DFT results

Task: estimate the r2SCAN result for the (001) face of tetragonal Mo₄FeB₃ (molybdenum iron boride) (I4/mcm).
Answer: work function 4.73 eV

Q: What does r2SCAN give for the (001) face of tetragonal Mo₅Mn intermetallic (P4/mmm)?
A: The work function is 4.03 eV.

Q: What does r²SCAN+rVV10 give for the (10-12) surface of Si2Te3 (P-31m)?
A: The work function is 4.44 eV.

Task: estimate the r2SCAN result for the (111) face of cubic Na₂Pd₆B (sodium palladium boride) (Fm-3m).
Answer: work function 4.14 eV

Q: What does r2SCAN give for the (101) face of monoclinic Ti₃Nb₂C₄ (titanium niobium carbide) (C2/m)?
A: The work function is 4.19 eV.

Task: estimate the r²SCAN+rVV10 result for the (30-32) face of Fe2P-type Pd₂Ge.
Answer: work function 4.72 eV

Task: estimate the r²SCAN+rVV10 result for the (105) surface of PrCu2Sn2 (I4/mmm).
Answer: work function 3.62 eV

Q: What does r2SCAN give for the (40-1) surface of In3Se2S2 (C2/m)?
A: The work function is 4.33 eV.